First-principles data

formula	symmetry	case	theory	result
CuNbO3	C2/m, #12	-3% biaxial strain in the (100) plane	DFT (r2SCAN)	lowest optical-branch frequency at the BZ center (negative for an imaginary mode) 39.41 cm⁻¹
scheelite scandium orthovanadate	-	-2% biaxial strain in the (110) plane	DFT (PBEsol)	lowest optical-branch frequency at the BZ center (negative for an imaginary mode) 153.4 cm⁻¹; relative permittivity ε_r (electronic contribution, averaged over directions) 6.278; orientationally averaged refractive index in the long-wavelength limit 2.506
In2Ga2AsSb3	P-4m2	-	DFT (PBEsol)	lowest optical-branch frequency at the BZ center (negative for an imaginary mode) 40.21 cm⁻¹
Sn3GeS2Se6	P3m1, #156	+2.4% uniaxial strain along [1-100], other dimensions held	SevenNet-0+D3(BJ) (machine-learned potential)	lowest optical-branch frequency at the BZ center (negative for an imaginary mode) 11.58 cm⁻¹